Calculated properties

Within BEEF-vdW, Nb2LaO6 (110) [C2/m] (14.7 Å thick) (remark: doubtful: it includes the strain energy of another functional's geometry) is found to have an E_surf of 0.61 J m-2.
GeTe2 (110) [I-42d] (12.4 Å thick) was studied in BEEF-vdW, where its ionization energy equals 5.17 eV.
FeZn14S6Se9 [P1] was studied in r2SCAN+rVV10, where its largest atomic spin magnetic moment equals 3.376 Bohr magnetons.
Within MS1, Ru3ZrC [R-3m] is found to have a DOS near EF (about ±0.4 eV) of 0.306 states/eV per atom.